Formula & Symmetry & Case & Functional & Result \\
\hline
In$_{4}$Se$_{3}$S & Cm & temperature: 300 & Boltzmann equation in r2SCAN+rVV10 & directionally averaged lattice thermal conductivity κ$_{L}$ at 300 K from the r2SCAN phonon BTE 7.19 W/(m·K); lowest principal lattice thermal conductivity at 300 K from the phonon Boltzmann equation with r2SCAN force constants 1.48 W/(m·K); ratio of κ$_{L}$ in the most conductive direction to that in the least conductive at 300 K (Boltzmann transport, r²SCAN) 7.24; mean fractional phonon linewidth at T = 300 K from r²SCAN Boltzmann transport calculations 0.90 %; relative coherence contribution to the lattice thermal conductivity at 300 K (BTE, r2SCAN) 1.00 % \\
MgPr$_{2}$GeO$_{6}$ & P2$_{1}$/c & temperature: 300, grain: 20 & Boltzmann equation in r2SCAN & directionally averaged lattice thermal conductivity κ$_{L}$ at 300 K from the r2SCAN phonon BTE 5.66 W/(m·K); lowest principal lattice thermal conductivity at 300 K from the phonon Boltzmann equation with r2SCAN force constants 4.96 W/(m·K); ratio of κ$_{L}$ in the most conductive direction to that in the least conductive at 300 K (Boltzmann transport, r²SCAN) 1.34; mean fractional phonon linewidth at T = 300 K from r²SCAN Boltzmann transport calculations 2.40 %; relative coherence contribution to the lattice thermal conductivity at 300 K (BTE, r2SCAN) 8.00 %; r²SCAN κ$_{l}$,avg at T = 300 K and grain size d = 20 nm 2.15 W/(m·K) \\
Cu2CdSiSeS3 & Pmn21 & temperature: 300 & Boltzmann equation in r2SCAN & directionally averaged lattice thermal conductivity κ$_{L}$ at 300 K from the r2SCAN phonon BTE 3.51 W/(m·K); lowest principal lattice thermal conductivity at 300 K from the phonon Boltzmann equation with r2SCAN force constants 2.90 W/(m·K); ratio of κ$_{L}$ in the most conductive direction to that in the least conductive at 300 K (Boltzmann transport, r²SCAN) 1.32; mean fractional phonon linewidth at T = 300 K from r²SCAN Boltzmann transport calculations 2.95 %; relative coherence contribution to the lattice thermal conductivity at 300 K (BTE, r2SCAN) 3.13 % \\
InCdSbTe & Pmn2$_{1}$ & temperature: 300 & Boltzmann equation in r2SCAN+rVV10 & directionally averaged lattice thermal conductivity κ$_{L}$ at 300 K from the r2SCAN phonon BTE 4.61 W/(m·K); lowest directional κ$_{L}$ at 300 K (r2SCAN+vdW) 4.09 W/(m·K); ratio of κ$_{L}$ in the most conductive direction to that in the least conductive at 300 K (Boltzmann transport, r²SCAN) 1.24; mean fractional phonon linewidth at T = 300 K from r²SCAN Boltzmann transport calculations 2.03 %; relative coherence contribution to the lattice thermal conductivity at 300 K (BTE, r2SCAN) 1.65 % \\